compound	space group	functional	result
HfCrCo	Amm2	DFT (r2SCAN)	magnetic moment per atom 0.70 Bohr magnetons per atom
β-RuTa	-	DFT (r2SCAN)	unscreened Drude plasma energy 6.40 eV; first (lowest) plasmon energy 16.33 eV; solar absorptance αs (opaque) 42 %; light transmittance τv of a 10 nm layer 25 %; mean interband ε″ (800–2500 nm) 25
MgS3Zn2	#44	hybrid DFT (HSE06)	theoretical band gap Eg 3.70 eV
Ag2In8Sn3	#12	DFT (r2SCAN)	4d-projected electron count per Ag site in the occupied bands 9.7; normalized first moment of the occupied Ag 4d projected density of states about EF -5.49 eV; 5s-projected electron count per In site in the occupied bands 1.3; normalized first moment of the occupied In 5s projected density of states about EF -4.82 eV; 5p-projected electron count per In site in the occupied bands 1.8; normalized first moment of the occupied In 5p projected density of states about EF -3.36 eV
Cl6CsNpPu	#163	r2SCAN+U	volume 39.3 Å³/atom
Mg8Sb	I4/mmm	DFT (r2SCAN)	Drude plasma frequency 6.12 eV; root-mean-square Fermi velocity 9.10 ×10⁵ m/s; resistivity–mean free path product (ρλ) 12.8 ×10⁻¹⁶ Ω m²; lowest plasma frequency ωp 5.89 eV; maximum plasma frequency 6.56 eV; ρλ along the most favorable axis 11.0 ×10⁻¹⁶ Ω m²
InPt4Zr	#63	DFT (r2SCAN)	5p-projected electron count per In site in the occupied bands 2.0; normalized first moment of the occupied In 5p projected density of states about EF -3.61 eV
Ca3Ni2Pd7	#166	DFT (r2SCAN)	theoretical band gap Eg 0.00 eV
C3H3N5O4	#14	r2SCAN+rVV10 shifted to the HSE06 gap	lowest photon energy with direct absorption coefficient α_dir ≥ 1 μm⁻¹ 4.41 eV; theoretical excess of the optical onset over the energy gap 0.09 eV; lowest photon energy with direct absorption coefficient α_dir ≥ 10 μm⁻¹ 4.45 eV; absorption coefficient at 589 nm from direct transitions 0.00 per μm; photovoltaic efficiency limit of a 0.5 μm film from direct optical transitions 0.0 %
GeTi2	#62	DFT (r2SCAN)	DOS at EF 0.63 per eV per atom
Mg3Pd2RuSn3	#189	DFT (r2SCAN)	real permittivity ε′ at 633 nm -1.9; dielectric loss factor ε″ at 633 nm wavelength 13
Cl6RbRu	#166	r2SCAN+rVV10	formation energy -1.15 eV per atom